Within r2SCAN+rVV10, Sb substituting for Te (3-fold site) in Sn2Ge2Se3Te in Pm (1 in 4) is found to have an energy of substitution of 1.09 eV. Substitutional Sb on the Ge site in Ag2FeGeSe4 in Pm (1 in every 4 substituted) was studied in DFT-HSE06, where its energy of substitution equals 1.15 eV.